Computed values

When trigonal Pd2Ni3Co (space group P3m1) (lattice fixed to that of CoNi3Cu2) is calculated with DFT (PBEsol), the theoretical band gap Eg is 0.0 eV. When rhombohedral CoKSe2 (space group R-3m) is calculated with DFT (LDA), the atomic volume is 20 Å^3/atom. We ran EAM (force field) on cubic AgTa3 (space group Pm-3n) and found that its softest optical mode frequency at q = 0 (negative if unstable) is 77.17 cm⁻¹. We ran DFT (LDA) on rhombohedral Al4P2AsSb (space group R3m) (remark: doubtful: the gap is so narrow that the bands may be inverted) and found that its harmonic average of the effective mass of holes over crystal directions is 0.269 m₀. We ran DFT (PBEsol) on orthorhombic Na2KCsC4 (space group Pmm2) and found that its enthalpy of formation is 0.3 eV atom⁻¹. We ran revM11 on orthorhombic ordered Si0.5Ge0.5 (space group Pmma) (+4.5% (010) biaxial strain, out-of-plane dimension fixed) (remark: doubtful: the step to a band edge, which was taken from another method's bands, may not hold here) and found that its theoretical Eg (direct) is 4.699 eV. When Zr3MnO (space group Pm-3m) is calculated with r2SCAN+rVV10, the atomic volume is 17 Å^3/atom. We ran B1WC on Cs2BaMnBr6 (space group P-3m1) and found that its net magnetic moment μ is 0.5 Bohr magnetons per atom.